- low quartz (silica), point defect Pt_Si, total magnetic moment 1 μB for q = -3 and 0 μB for q = -4: DFT-HSE06 (remark: one charge is never the lowest (negative U); an unsure charge correction; one vibration describes it poorly; such values missed their lab check) Huang Rhys factor (charge -3, from the geometry of charge -4) 40, effective phonon energy (charge -3, along the -3/-4 configuration coordinate) 29 meV, Huang Rhys factor (charge -4, from the geometry of charge -3) 55, effective phonon energy (charge -4, along the -3/-4 configuration coordinate) 19 meV, emission width at 0 K (hole capture at charge -4) 0.56 eV
- monoclinic hafnium oxide, point defect P_Hf, total magnetic moment 0 μB for q = +1 and 1 μB for q = 0, metastable configuration at q = +1: DD-r2SCAN (remark: one charge is never the lowest (negative U); one vibration describes it poorly; such values missed their lab check) Huang Rhys factor (charge +1, from the geometry of charge 0) 40, effective phonon energy (charge +1, along the +1/0 configuration coordinate) 70 meV, effective phonon energy (charge 0, along the +1/0 configuration coordinate) 33 meV